DFT results

compound & case & method & remark & lower bound on the base-10 logarithm of the uptake rate on Cu(111) relative to AlN at 150 °C & lower bound on the base-10 logarithm of the uptake rate on Cu(111) relative to AlN at 250 °C & lower bound on the base-10 logarithm of the uptake rate on Cu(111) relative to AlN at 350 °C & upper limit of the log10 uptake-rate ratio Cu(111)/AlN at 150 °C & upper limit of the log10 uptake-rate ratio Cu(111)/AlN at 250 °C & upper limit of the log10 uptake-rate ratio Cu(111)/AlN at 350 °C \\
\hline
bare Cu(111) versus AlN(0001), with NH2 on three in four of the top Al atoms and NH3 on the rest & initial uptake of HfCl4 after the inhibitor pyridine (100 Pa; a layer with a one-molecule gap in each cell wherever it stays), precursor at 10 Pa & transition-state theory on r²SCAN+rVV10 (no better than guessing on published processes) & this method missed its lab check on sticking probabilities; first steps on ideal surfaces, not a film's selectivity; the limits are for a further step that takes 1 s or no time; this approach missed its lab check on selectivity; uptake on Cu(111) is rough & -7.9 & -9.4 & -7.0 & 0.0 & 0.0 & 0.2 \\